Within r2SCAN, Na5PrW4O16 [I41/a] is found to have an atomic volume of 14.4 Å3/atom.

Ba₄PtP₂ [#123] was studied in PBEsol, where its net spin moment equals 0.00 μB per atom.

tetragonal thallium monoselenide [#140] (temperature: 300, carriers: electrons, doping: 19) was studied in r2SCAN, where its optical dielectric constant (AMSET input) equals 10.7.

Within r2SCAN, CuNbCl6 [R3] is found to have an atomic volume of 24.9 Å3/atom.